DFT results

rhombohedral perovskite KNbO₃ / DFT (r2SCAN) / static k value 34.3; vs experiment: KNbO3 (Amm2): static permittivity = 700 (293 K, approximate value)
ordered InAs₀.₇₅P₀.₂₅ [Pmm2] / r²SCAN+rVV10 / static k value 14.9
ordered Hf₀.₇₅Zr₀.₂₅O₂ [P1] / DFT (r2SCAN) / static k value 22.6
GdB₃O₆ [Cc] / r²SCAN, with HSE06's ε∞ / static k value 5.5
pyrope (Mg₃Al₂Si₃O₁₂) / DFT (r2SCAN) / static k value 13.1
LiO2 [Cccm] / r²SCAN, with HSE06's ε∞ / static k value 6.0
NaFePO4 [Pna21] / r²SCAN+U, with HSE06's ε∞ / static k value 6.3
TiS₂ [P6₃/mmc] / HSE06+D3 / static k value 12.8; vs experiment: TiS2 (P-3m1): static permittivity = 80.1 (in the basal plane, lattice plus electronic part, without free carriers, infrared reflectivity)
Cu₂MgO₃ [Pmmn] / r²SCAN+U+rVV10, with HSE06's ε∞ / static k value 11.0
Pb₄PoTe₃ [Pm-3m] / r²SCAN+rVV10 / static k value 418.4
MnVO₄ [C2/m] / r²SCAN+U, with HSE06's ε∞ / static k value 15.5
LaBiFe₂O₆ [R3] / r²SCAN+U, with HSE06's ε∞ / static k value 48.8